FeNi14Rh (Amm2)
functional: r2SCAN
mean Bader basin volume (Fe): 9.8 Å³
mean Bader basin volume (Ni): 10.7 Å³
mean Bader basin volume (Rh): 14.3 Å³

Zr6NiAu2 (P-62m)
functional: r2SCAN
mean Bader basin volume (Zr): 17.7 Å³
mean Bader basin volume (Ni): 20.3 Å³
mean Bader basin volume (Au): 28.0 Å³

ikunolite (Bi4S3)
functional: r2SCAN+rVV10
mean Bader basin volume (Bi): 28.9 Å³
mean Bader basin volume (S): 28.0 Å³

BaRh2B2 (I4/mmm)
functional: r2SCAN
mean Bader basin volume (Ba): 26.5 Å³
mean Bader basin volume (Rh): 17.8 Å³
mean Bader basin volume (B): 12.7 Å³

Al5P3Se3 (Pmm2)
functional: r2SCAN
mean Bader basin volume (Al): 6.4 Å³
mean Bader basin volume (P): 35.1 Å³
mean Bader basin volume (Se): 36.9 Å³

C8H17BrN2 (P21)
functional: r2SCAN+rVV10
mean Bader basin volume (C): 8.0 Å³
mean Bader basin volume (H): 6.1 Å³
mean Bader basin volume (N): 9.3 Å³
mean Bader basin volume (Br): 42.6 Å³

Zn2P2S6 (C2/m)
functional: r2SCAN+rVV10
mean Bader basin volume (Zn): 11.2 Å³
mean Bader basin volume (P): 10.7 Å³
mean Bader basin volume (S): 25.7 Å³

Ba2Pd(OH)6 (P21/c)
functional: r2SCAN
mean Bader basin volume (Ba): 23.7 Å³
mean Bader basin volume (Pd): 17.1 Å³
mean Bader basin volume (O): 15.2 Å³
mean Bader basin volume (H): 1.9 Å³

C18H13BrN2O2 (Pc)
functional: r2SCAN+rVV10
mean Bader basin volume (C): 10.1 Å³
mean Bader basin volume (H): 6.0 Å³
mean Bader basin volume (O): 16.9 Å³
mean Bader basin volume (N): 12.5 Å³
mean Bader basin volume (Br): 36.7 Å³

C16H11F3O (P-1)
functional: r2SCAN+rVV10
mean Bader basin volume (C): 10.2 Å³
mean Bader basin volume (H): 6.1 Å³
mean Bader basin volume (O): 18.3 Å³
mean Bader basin volume (F): 15.3 Å³

Ti4V2Mo (R-3m)
functional: r2SCAN
mean Bader basin volume (Ti): 12.8 Å³
mean Bader basin volume (V): 17.4 Å³
mean Bader basin volume (Mo): 26.3 Å³

La2Ni4AlSi (P-3m1)
functional: r2SCAN
mean Bader basin volume (La): 22.8 Å³
mean Bader basin volume (Ni): 17.5 Å³
mean Bader basin volume (Al): 9.7 Å³
mean Bader basin volume (Si): 18.3 Å³

RbLuSe2 (R-3m)
functional: r2SCAN+rVV10
mean Bader basin volume (Rb): 27.6 Å³
mean Bader basin volume (Lu): 14.7 Å³
mean Bader basin volume (Se): 36.6 Å³

C12H20Cl2N2OPt (P-1)
functional: r2SCAN+rVV10
mean Bader basin volume (N): 9.9 Å³
mean Bader basin volume (H): 6.1 Å³
mean Bader basin volume (Pt): 20.5 Å³
mean Bader basin volume (C): 9.3 Å³
mean Bader basin volume (O): 14.3 Å³
mean Bader basin volume (Cl): 29.3 Å³

Cs2CuBr2Cl2 (Cmce)
functional: r2SCAN+U+rVV10
mean Bader basin volume (Cs): 37.4 Å³
mean Bader basin volume (Cu): 12.0 Å³
mean Bader basin volume (Br): 40.6 Å³
mean Bader basin volume (Cl): 27.6 Å³

Ca5Mg3 (Cmmm)
functional: r2SCAN
mean Bader basin volume (Ca): 20.5 Å³
mean Bader basin volume (Mg): 56.8 Å³

Cs4Tl3AgBr8 (R-3m)
functional: r2SCAN+rVV10
mean Bader basin volume (Cs): 39.9 Å³
mean Bader basin volume (Tl): 33.4 Å³
mean Bader basin volume (Ag): 23.4 Å³
mean Bader basin volume (Br): 41.5 Å³

TaPd3Pt4 (I4/mmm)
functional: r2SCAN
mean Bader basin volume (Ta): 11.6 Å³
mean Bader basin volume (Pd): 14.5 Å³
mean Bader basin volume (Pt): 16.9 Å³

Ba2RhCu (P63/mmc)
functional: r2SCAN+rVV10
mean Bader basin volume (Ba): 45.3 Å³
mean Bader basin volume (Rh): 27.9 Å³
mean Bader basin volume (Cu): 19.7 Å³

KSe3 (C2)
functional: r2SCAN+rVV10
mean Bader basin volume (K): 22.0 Å³
mean Bader basin volume (Se): 33.2 Å³

Tm2MgSe4 (Fd-3m)
functional: r2SCAN+rVV10
mean Bader basin volume (Tm): 15.0 Å³
mean Bader basin volume (Mg): 7.1 Å³
mean Bader basin volume (Se): 37.6 Å³

Pa3Ru2RhGa3 (P-62m)
functional: r2SCAN
mean Bader basin volume (Pa): 20.5 Å³
mean Bader basin volume (Ru): 20.3 Å³
mean Bader basin volume (Rh): 19.5 Å³
mean Bader basin volume (Ga): 15.5 Å³

Na2AgYI6 (R3)
functional: r2SCAN+rVV10
mean Bader basin volume (Na): 9.9 Å³
mean Bader basin volume (Ag): 27.4 Å³
mean Bader basin volume (Y): 16.0 Å³
mean Bader basin volume (I): 51.7 Å³

Al4VO7 (Cmcm)
functional: r2SCAN+U
mean Bader basin volume (Al): 3.5 Å³
mean Bader basin volume (V): 12.0 Å³
mean Bader basin volume (O): 15.9 Å³

RbYPo2 (R-3m)
functional: r2SCAN+rVV10
mean Bader basin volume (Rb): 30.2 Å³
mean Bader basin volume (Y): 17.5 Å³
mean Bader basin volume (Po): 54.6 Å³

Sr2YMn3O8 (P4/mmm)
functional: r2SCAN+U
mean Bader basin volume (Sr): 16.2 Å³
mean Bader basin volume (Y): 11.9 Å³
mean Bader basin volume (Mn): 8.4 Å³
mean Bader basin volume (O): 12.7 Å³

Ca3Ni6Ge2 (Im-3m)
functional: r2SCAN
mean Bader basin volume (Ca): 13.6 Å³
mean Bader basin volume (Ni): 15.0 Å³
mean Bader basin volume (Ge): 19.9 Å³

CuPO3 (C2/m)
functional: r2SCAN
mean Bader basin volume (Cu): 14.7 Å³
mean Bader basin volume (P): 3.2 Å³
mean Bader basin volume (O): 16.7 Å³

MnSbO2(PO4) (Pbcn)
functional: r2SCAN+U
mean Bader basin volume (Mn): 10.3 Å³
mean Bader basin volume (Sb): 8.8 Å³
mean Bader basin volume (P): 2.7 Å³
mean Bader basin volume (O): 12.5 Å³

RbNiPdF6 (C2)
functional: r2SCAN+U
mean Bader basin volume (Rb): 26.8 Å³
mean Bader basin volume (Ni): 9.0 Å³
mean Bader basin volume (Pd): 12.6 Å³
mean Bader basin volume (F): 15.3 Å³

C5H4AgF3N2O3S (C2/c)
functional: r2SCAN+rVV10
mean Bader basin volume (Ag): 18.8 Å³
mean Bader basin volume (C): 9.0 Å³
mean Bader basin volume (O): 17.2 Å³
mean Bader basin volume (N): 11.5 Å³
mean Bader basin volume (H): 5.6 Å³
mean Bader basin volume (S): 4.7 Å³

Sc3HfZr4 (Pmm2)
functional: r2SCAN
mean Bader basin volume (Sc): 15.2 Å³
mean Bader basin volume (Hf): 31.5 Å³
mean Bader basin volume (Zr): 27.5 Å³